Simulation summary

DD-PBE0 on HSE06 geometries run on cubic BN, complex formed by the nitrogen vacancy and a silicon substitutional on boron, charge 0, spin 1, about C3v symmetry, nucleus: B with 4 N at 1.56 to 1.58 Å, 4.66 Å from the atom with the most spin, mean of 3 alike finished: ¹¹B isotropic HFCC = 2.99 MHz, ¹¹B anisotropic hyperfine constant b (A∥ = a + 2b) = 0.53 MHz, ¹¹B nuclear quadrupole coupling eQV_zz/h = 0.14 MHz, Voronoi spin population of the atom = 0.005 electrons